DFT results

transition-state theory on r²SCAN+rVV10 predicts that the etch step (*Si)(*SiH)2SiH + HBr(g) → (*Si)(*SiH)SiHBr + *SiH2 (HBr breaking the Si-Si chain bond) on Si(110), with one H on each top Si atom (1.25 nm² cell) (remark: this method missed its lab check on barriers) has a log₁₀[r(1 Torr, 25 °C)/s⁻¹] for reaction from the gas phase (r per free site) of -21.5, a log₁₀[r(1 Torr, 250 °C)/s⁻¹] for reaction from the gas phase (r per free site) of -10.9, a log₁₀[r(1 Torr, 600 °C)/s⁻¹] for reaction from the gas phase (r per free site) of -5.1 and a log₁₀ of the surface reaction rate constant k (s⁻¹) from the adsorbed state at 25 °C of -14.3.
transition-state theory on HSE06-D3(BJ)//r²SCAN+rVV10 with a CCSD(T) cluster correction predicts that the etch step (*O)3SiF + HCl(g) → (*O)2SiClF + *OH (HCl breaking the Si-O back bond) on amorphous SiO2 with a free OH density of 1.4 nm⁻² (at the Si that starts bonded to F at 1.58, O at 1.62, O at 1.64 and O at 1.66 Å, whose 1.66 Å bond breaks, 1.45 nm² cell) (remark: r2SCAN+rVV10 missed its lab check on barriers; one patch of a glass that a learned potential made; one site of one small amorphous model; the surface is metastable, as it has a lower form) has a log₁₀[r(1 Torr, 25 °C)/s⁻¹] for reaction from the gas phase (r per free site) of -11.8, a log₁₀[r(1 Torr, 250 °C)/s⁻¹] for reaction from the gas phase (r per free site) of -5.8, a log₁₀[r(1 Torr, 600 °C)/s⁻¹] for reaction from the gas phase (r per free site) of -2.5, a log₁₀ of the surface reaction rate constant k (s⁻¹) from the adsorbed state at 25 °C of -6.8, a log₁₀ of the surface reaction rate constant k (s⁻¹) from the adsorbed state at 250 °C of 1.0 and a log₁₀ of the surface reaction rate constant k (s⁻¹) from the adsorbed state at 600 °C of 5.1.